Task: estimate the r2SCAN ΔSCF on r2SCAN+rVV10 geometries result for a surface Al atom (bonded to 5 O; 0.6 Å below the adsorbate-free surface's top heavy atom) beside reacted ZnEt2 (split into C2H5Zn (on O) and C2H5 (on Al)) on clean (0001)-oriented α-Al2O3 surface (coverage = 0.73/nm2) (remark: its lab check passed, but had no case like this; its calibration, in a metal, may not carry over; other products may be lower).
Answer: Al 2p3/2 binding energy (referenced to the vacuum level of the adsorbate-free surface, calibrated to one measured line) 78.57 eV